| Formula | Space group | System | Functional | Remark | Result |
|---|---|---|---|---|---|
| In-Zn-O in the amorphous phase (In:Zn at. ratio 2:1) | - | O vacancy (charge +1; the missing O was bonded to 1 In and 2 Zn; nearest metals Zn at 1.8 Å, In at 2.1 Å, Zn at 2.5 Å, In at 3.5 Å and In at 3.5 Å) | LAK on r2SCAN geometries | not checked against measurements; a learned potential made the glass; this form is never the stable one in HSE06 | standard deviation of the full EPR spectrum due to In, Ga and H hyperfine splittings 234.7 mT; rms width of the whole ESR spectrum from In, Ga and H hyperfine coupling with the dominant nucleus omitted 5.7 mT; spin PR (fraction of the ~170-atom supercell) 0.047 |
| TiN(111), with a full layer of O in the places of the next N, after adsorbing 6.5 F per nm² | - | removal of one surface atom as TiF2(g), 0.93 nm² cell | RPBE//r2SCAN+rVV10 | not checked against measurements; a rebuilt layer, which a real surface needn't reach; an upper bound | ΔE_removal at the most favorable site found, with any ligands drawn from the surface 4.27 eV |
| Pt cluster of 4 atoms on the Si(111) surface, each top Si site bearing a single CH3 | - | lowest form found, unreacted with the surface | r2SCAN+rVV10 | this method missed its lab check; includes a reaction with the surface; rests on an intact structure that is metastable against reacting with the surface | E_b/n relative to isolated adatoms (positive = attractive) -0.86 eV |
| W2C | P-31m | dissolved Ru, rich limits set by the pure elements or spontaneous vacancies, ignoring other compounds | RPBE on r2SCAN geometries | the same calculation in r2SCAN missed its lab check | equilibrium activation energy Q for diffusion via W vacancies in the W-rich limit, measured from its lowest-energy site 3.94 eV; activation energy for W-vacancy-mediated diffusion at equilibrium under C-rich conditions, referenced to the most stable site 3.89 eV |
| a-InGaZnO (In:Ga:Zn = 2:1:1) | - | O atom (bonded to 3 In; to 4 In without the defect; 3.02 Å from the defect) at an O vacancy holding two H (charge +2; as one H on metal and a hydroxyl; the missing O was bonded to 1 In, 1 Ga and 1 Zn; nearest metals Ga at 1.8 Å, Zn at 2.1 Å, In at 2.1 Å, Ga at 3.0 Å and Zn at 3.6 Å) | r2SCAN | such values missed their lab check; a learned potential made the glass; includes a lasting rearrangement of the glass | nuclear quadrupole coupling constant C_Q of ¹⁷O 4.07 MHz; EFG asymmetry parameter η 0.08 |
| surface reaction Al(CH3)I_ads → Al(CH3)_ads + I_ads on single-crystal Mo(321) | - | - | harmonic transition-state theory on optB88-vdW//rev-vdW-DF2 | the same calculation in rev-vdW-DF2 missed its lab check on barriers; no saddle, as the path falls straight to the products; a reactant or product has no intact minimum | common logarithm of the rate constant of the back reaction in s⁻¹ per site, at 300 °C and unit coverages 12.3 |
| Si0.5Ge0.5(100)-(2×1), with one Cl on each dimer atom | - | SiH2Cl2 adsorbed, 1.22 nm² cell | rev-vdW-DF2//r2SCAN+rVV10 | not checked against measurements; one random arrangement of the alloy | non-dissociative adsorption energy (negative if bound) -0.23 eV |
| a-Al2O3 with an OH site density of 7.2 sites/nm² | - | reaction O-[C3H9Si]* + Mo(MeCp)(CO)2(NO) → O-Mo(CO)2(NO)* + [C3H9Si]MeCp (Mo(MeCp)(CO)2(NO) = dicarbonyl(methylcyclopentadienyl)(nitrosyl)molybdenum) at a full inhibitor layer of (dimethylamino)trimethylsilane (bound by SiMe3(NMe2) + H* → SiC3H9* + C2H7N; 2.7 per nm²), 1.11 nm² cell, gas at 10 Pa | transition-state theory on HSE06-D3(BJ)//r2SCAN+rVV10 | not checked against measurements; one patch of a glass that a learned potential made; the slab has a lower form; with estimated vibrations | log10(net TOF / s⁻¹) at 150 °C, without competing reactions -33.8; log10(net TOF / s⁻¹) at 250 °C, without competing reactions -27.9; log10(net TOF / s⁻¹) at 350 °C, without competing reactions -23.8 |
| hexagonal HgPdLa | P-62m | r2SCAN structure | LAK + Boltzmann transport with a constant mean free path | the same calculation in r2SCAN missed its lab check | ordinary R_H at 295 K (H ∥ a, low-field limit, negative if electron-like) -0.263 ×10⁻¹⁰ m³/C; low-field ordinary Hall coefficient R_H at 295 K for B ∥ c -0.750 ×10⁻¹⁰ m³/C; directionally averaged low-field Hall coefficient R_0 at T = 295 K -0.426 ×10⁻¹⁰ m³/C |
| InGaZnO4 | P2/m | Mg on Zn's site next to interstitial O, Ga and Zn ordered in rows, charge +1, spin 1/2, about Cs symmetry, nucleus: Zn with 4 O at 1.98 to 2.00 Å, 3.08 Å from the atom with the most spin, mean of 2 alike | HSE06 | - | ⁶⁷Zn electric quadrupole coupling e²qQ/h 5.66 MHz; EFG asymmetry parameter η 0.84; Voronoi atomic spin population ρ -0.001 electrons |
| gas-phase reaction GeH2Cl2 → GeH2Cl + Cl | - | - | r2SCAN-D4//PBE0-D3(BJ) | - | bond dissociation enthalpy (BDE) at 298 K 392.2 kJ/mol |
| a-InGaZnO (In:Ga:Zn = 10:1:1) | - | In atom (bonded to 6 O; to 5 O without the defect; 3.37 Å from the defect) at an O vacancy (charge +2; the missing O was bonded to 3 In; nearest metals In at 2.3 Å, In at 2.3 Å, In at 2.5 Å, In at 3.1 Å and In at 3.2 Å) | r2SCAN | such values missed their lab check, which had only other elements; a learned potential made the glass | ¹¹⁵In quadrupolar coupling constant C_Q 93 MHz; EFG asymmetry parameter η 0.15 |
| asymmetric 48.6° grain boundary (2 -5 0)/(-14 -1 8) (Σ87) in fcc Ir | - | - | RPBE | not checked against measurements | grain boundary energy per unit area 1.83 J/m2 |
| gallium-doped SiGe (F-43m) with a dopant concentration of 2.2×10²⁰ atoms/cm³ (0.926% of the silicon replaced) | - | ordered alloy, periodic array of neutral dopants, at the undoped r2SCAN lattice, no spin-orbit coupling | r2SCAN | the same calculation in HSE06 missed its lab check | hole optical effective mass 0.291 m0; unscreened plasma energy ħω_p 1.01 eV |
| Au_6 cluster on the clean m-HfO2(-111) surface | - | lowest form found, unreacted with the surface | rev-vdW-DF2 | the same calculation in r2SCAN+rVV10 missed its lab check; rests on an intact structure that is metastable against reacting with the surface | E_b/n relative to isolated adatoms (positive = attractive) 1.28 eV; detachment energy of one atom to an isolated adatom 1.98 eV; formation energy per atom relative to the bulk metal 0.95 eV; E_b/n relative to isolated gas-phase atoms (positive = bound) 2.42 eV; splitting energy into 4-atom + 2-atom adsorbed clusters 0.69 eV; splitting energy into 3-atom + 3-atom adsorbed clusters 2.19 eV |
| gas-phase dissociative ionization e⁻ + SnH3(OMe) → SnH3 + OCH3⁺ (rearranged) + 2 e⁻ | - | - | CCSD(T)//ωB97X-D3(BJ) | not checked against measurements | thermodynamic energy threshold E_thr at 0 K 10.50 eV |
| B-doped wurtzite AlN with B on 8.33% of cation sites | - | (0001) film at +1% biaxial strain, one quasi-random Al44B4N48 cell | r2SCAN+rVV10 | this method missed its lab check | kt2 (electromechanical coupling) 7.7 % |
| Mg solute atom at a CSL interface of Cu(111) and Ti(0001) | - | one solute atom per 0.66 nm², matched at 4:3 surface cells, rotated by 30°, Ti strained by -0.6% and -0.6% | r2SCAN | this method missed its lab check; an idealized interface, with no sites tried inside the Ti; the conductor would break within itself first | change in Griffith work of interfacial separation per solute atom (Rice-Wang, negative if embrittling), solute on the titanium fracture surface -0.34 eV; change in work of separation per unit area (solute on the Ti fracture surface) -0.08 J/m2 |
| amorphous CoAl | - | melt-quenched, begun with parallel moments | LDA on PBEsol geometries | a learned potential made the glass | DOS at the Fermi level 0.91 states/(eV atom); energy above the Pm-3m crystal 0.365 eV/atom |
| Mo at the Σ5 (310)[001] symmetric tilt grain boundary in fcc Cu | - | substituting for Cu, 1.24 solute atoms per nm² | r2SCAN | - | minimum Mo-Cu distance 2.65 Å; net atomic charge of the Mo solute from Bader analysis 0.68 e; dilation normal to the GB plane relative to the clean GB 0.04 Å |
| hydrogen-passivated Ge(111) surface with one H per outermost Ge atom | - | - | r2SCAN on r2SCAN+rVV10 geometries | - | optical dielectric constant ε_∞ at the center of a thin slab, perpendicular to the surface 12.7 |
| clean ruthenium (0001) surface | - | ordered monolayer of the amine C12H27N (R-NH2 → RNH2*, R = dodecyl), 5.29 molecules per nm², 1 per cell | rev-vdW-DF2 | this kind of calculation missed its lab check | coating thickness t (highest atom of the surface before coating to highest atom of the monolayer, H ignored) 17.3 Å |
| TS3 (GeCl(OH)2-OGeH3 + HCl, Ge–O cleavage path, GeO2 cluster model, aq.) | - | 3 further explicit waters, etchant at 1 mol/L, its parts already together, associative path; at this point: Ge-O breaks | ωB97M-V/SMD//B3LYP-D4 | - | Wiberg index of the scissile Ge–O bond to the leaving group 0.17; IAO net charge q(Ge) of the central atom 1.43 e; IAO charge on the leaving O -0.83 e |
| a-InGaZnO (In:Ga:Zn = 1:1:2) | - | O atom (bonded to 1 In, 1 Ga and 2 Zn at 1.87 to 2.18 Å), defect-free, quenched sample 1 | HSE06 on r2SCAN geometries | such values missed their lab check; a learned potential made the glass | nuclear quadrupole coupling constant C_Q of ¹⁷O -2.96 MHz |